cubic ZnSe, H_i, net magnetization 1 μB (q = 0), 0 μB (q = -1)
functional: HSE06 + one-dimensional multiphonon theory
remark: one charge is never the lowest (negative U); such values missed their lab check badly, and real capture can be far faster
direct multiphonon capture cross-section at 300 K (electron capture at charge 0): 3.9e-14 cm²
direct multiphonon capture cross-section at 150 K (electron capture at charge 0): 2.3e-14 cm²
direct multiphonon capture cross-section at 450 K (electron capture at charge 0): 4.4e-14 cm²
direct multiphonon capture coefficient at 300 K (electron capture at charge 0): 1.3e-06 cm³/s
activation energy of the capture cross-section near 300 K (electron capture at charge 0): 0.01 eV